Calculated properties

[rev-vdW-DF2] decomposition of surface-bound CH3OH to surface-bound CH3O and H on Mo(110) with 2.7 coadsorbed CH2CHCH2 per nm², simulation cell of 1.12 nm² in the surface plane (remark: this method missed its lab check on clean surfaces' barriers; any barrier to entering the layer is left out): transition-state energy referenced to the vapour-phase reactant = -0.38 eV
[RPBE//rev-vdW-DF2] bond scission of adsorbed SiHCl3 that gives SiCl3* and H* on ruthenium (0001) (remark: it probably has a faster way to split; the saddle is mainly another motion than the bond's breaking; the top lies below the separated reactants or products): transition-state energy referenced to the vapour-phase reactant = 0.51 eV
[r2SCAN+rVV10//rev-vdW-DF2] reaction Rh(cod)(Cp)* → Rh(cyclo[CH2CH2CHCHCH2CHCHCH])(Cp)* + H* on Rh(111) precovered with 3.8 NH per nm², 1.57 nm² cell, cod: 1,5-cyclooctadiene (remark: the same calculation in rev-vdW-DF2 missed its lab check on clean surfaces' barriers; any barrier to entering the layer is left out; the slab's lower magnetic state isn't used): transition-state energy referenced to the vapour-phase reactant = -0.68 eV
[rev-vdW-DF2] SiI3OC(CH3)(CHC(CH3)(O))* → SiI2OC(CH3)(CHC(CH3)(O))* + I* on Si-terminated CoSi2(111) (remark: this method missed its lab check): transition-state energy referenced to the vapour-phase reactant = -1.01 eV
[RPBE//rev-vdW-DF2] bond scission of adsorbed SiH2F2 that gives SiH2F* and F* on iridium (111) (remark: it probably has a faster way to split; only an estimate, as no saddle converged; a reactant or product has no intact minimum): transition-state energy referenced to the vapour-phase reactant = 0.35 eV